DFT results

LiInTe2 [P-3m1], -1.5% uniaxial strain along [11-20] by PET-OMat-S (machine-learned potential) → cell volume per atom 27.8 A^3/atom